When the (11-1) surface of Al4In4MgPbF30 (P-1) is calculated with r2SCAN+rVV10, the semilocal IP is 10.72 eV and the χ (semilocal DFT) is 6.82 eV. When BeGeP2 (Pna21) is calculated with HSE06, the formation energy is -0.34 eV per atom. We ran r2SCAN on the (10-2) surface of V3Mn5Si16 (P21/m) and found that its WF is 4.22 eV. We ran r2SCAN on the (011) surface of NbRhCa2O6 (P21/c) (remark: may be polar) and found that its surface formation energy is 1.93 J m⁻².